First-principles data

When Mo substituting for Se in trigonal Se (P3121) (5.56% Mo) is calculated with r2SCAN+rVV10, the total magnetization of the cell is 2.052 μ_B and the largest single-site spin moment (m_max) is 1.520 μ_B. We ran rVV10 on a neutral O vacancy defect in MoOCl3 (No. 5) (simulation box of 30 atoms) and found that its total magnetization of the cell is 8 μ_B and its largest single-site spin moment (m_max) is 1.134 μ_B. We ran r2SCAN+rVV10 on Si substituting for Cr in CrIr3 (Pm-3m) (1 in 8) (remark: doubtful) and found that its total magnetization of the cell is 9.066 μ_B. When Ta substituting for Pt in 1T-PtS2 (No. 164) (on 1 of 9 sublattice sites) is calculated with r2SCAN-L, the total magnetization of the cell is 1 μ_B and the largest single-site spin moment (m_max) is 0.321 μ_B.